Q: What does GGA-PBE give for RbSb2S4 in P-1?
A: The density is 3.631 g/cm³, the ⟨d_NN⟩ is 2.539 Å, the unit-cell parameter a is 6.708 Å, the unit-cell parameter b is 6.853 Å, the unit-cell parameter c is 9.481 Å and the mean separation ⟨d⟩ between rubidium and its 9 closest neighbors is 3.591 Å.

Task: estimate the GGA-PBE result for Al6As2PSb3 in P31m.
Answer: density 3.740 g/cm³, ⟨d_NN⟩ 2.502 Å, unit-cell parameter a 7.250 Å, unit-cell parameter c 6.905 Å, mean separation ⟨d⟩ between arsenic and its 4 closest neighbors 2.541 Å and mean separation ⟨d⟩ between phosphorus and its 4 closest neighbors 2.446 Å

Q: What does GGA-PBE give for Ga6P2NAs3 in P31m?
A: The density is 4.887 g/cm³, the ⟨d_NN⟩ is 2.243 Å, the unit-cell parameter a is 6.670 Å, the unit-cell parameter c is 6.342 Å, the mean separation ⟨d⟩ between phosphorus and its 4 closest neighbors is 2.447 Å and the mean separation ⟨d⟩ between nitrogen and its 4 closest neighbors is 2.043 Å.

Q: What does r2SCAN+D3(BJ) give for Hf4S4Te3Se in P1?
A: The density is 6.884 g/cm³, the ⟨d_NN⟩ is 2.622 Å, the unit-cell parameter a is 7.250 Å, the unit-cell parameter b is 7.505 Å, the unit-cell parameter c is 7.506 Å and the mean separation ⟨d⟩ between selenium and its 3 closest neighbors is 2.682 Å.

Q: What does GGA-PBE give for intermetallic InMo in Pm-3m?
A: The density is 9.618 g/cm³, the ⟨d_NN⟩ is 2.870 Å, the mean separation ⟨d⟩ between molybdenum and its 8 closest neighbors is 2.870 Å and the mean separation ⟨d⟩ between indium and its 8 closest neighbors is 2.870 Å.

Q: What does LDA give for the scandium aluminum indium nitride Sc2AlInN4 in Pmm2?
A: The density is 5.600 g/cm³, the ⟨d_NN⟩ is 2.152 Å, the unit-cell parameter a is 3.115 Å, the unit-cell parameter b is 4.436 Å, the unit-cell parameter c is 6.174 Å and the mean separation ⟨d⟩ between indium and its 6 closest neighbors is 2.233 Å.

Task: estimate the r²SCAN result for the magnesium tin zirconium oxide Mg2SnZrO6 in I4/m.
Answer: density 4.847 g/cm³, ⟨d_NN⟩ 2.079 Å, unit-cell parameter a 5.556 Å, unit-cell parameter c 7.870 Å and mean separation ⟨d⟩ between magnesium and its 8 closest neighbors 2.558 Å

Task: estimate the GGA-PBEsol result for the indium aluminum gallium oxide In2AlGaO6 in Cm.
Answer: density 6.026 g/cm³, ⟨d_NN⟩ 1.935 Å, unit-cell parameter a 12.14 Å, unit-cell parameter b 3.125 Å, unit-cell parameter c 6.392 Å and lattice parameter β (conventional cell) 106.3 deg